Computed values

1. β-Si3N4(0001) with 6.0 NH2 and 6.0 NH per nm², N atom (in BClH3N2; bonded to H, B and N) of the adsorbed product of the step N-BCl2* + N2H4 → N-BCl(NHNH2)* + HCl (earlier: BCl3 binds at N-H and loses Cl as HCl), coverage 0.67 per nm²: HSE06 ΔSCF on r2SCAN+rVV10 geometries (remark: its lab check passed, but had no case like this; the product may have lower forms) binding energy Eb of the nitrogen 1s level with respect to the vacuum level of the surface without adsorbates (calibrated to one measured line) 403.46 eV, binding energy offset of the nitrogen 1s photoemission peak from the substrate's own peak 3.02 eV